Calculated properties

When orthorhombic InGaNSb (space group Pmn2_1, no. 31) is calculated with LDA, the calculated bandgap energy is 0.00 eV.

We ran MVS on a 2D form of triclinic ReTe2 (space group P-1, no. 2) (1L) and found that its calculated bandgap energy is 1.20 eV.

When monoclinic VWBC (space group Pm, no. 6) is calculated with LDA, the calculated bandgap energy is 0.00 eV.

When the (1 1 0) facet of tetragonal Zr3Au2In (space group P4/mmm, no. 123) (8.7 Å thick film) is calculated with PBEsol, the calculated bandgap energy is 0.00 eV.

When the (11-20) facet of rhombohedral Ti3TaC2N2 (space group R-3m, no. 166) (6.1 Å thick film) is calculated with rev-vdW-DF2, the calculated bandgap energy is 0.00 eV.

When the (1 1 0) facet of orthorhombic MoPt2SiGe2 (space group Pmc2_1, no. 26) (9.9 Å thick film) is calculated with r²SCAN+rVV10+SOC, the calculated bandgap energy is 0.00 eV.

When tetragonal Y2PdGa (space group P4/mmm, no. 123) is calculated with HSE06, the calculated bandgap energy is 0.00 eV.

When monoclinic LiPoO2Br (space group P2_1/m, no. 11) is calculated with mBEEF, the calculated bandgap energy is 3.54 eV.

When tetragonal Ba6CaMg (space group I4/mmm, no. 139) is calculated with HSE12s, the calculated bandgap energy is 0.00 eV.

When the (0 0 1) facet of monoclinic Sr2CuGe2 (space group C2/m, no. 12) (9.9 Å thick film) is calculated with r2SCAN, the calculated bandgap energy is 0.00 eV.

When orthorhombic HgZnSeTe (space group Pmn2_1, no. 31) is calculated with HSE06, the calculated bandgap energy is 0.50 eV.

We ran HSE06 on a slab cut parallel to the (110) plane of Ti2WRh (ca. 9 Å thick) and found that its calculated bandgap energy is 0.00 eV.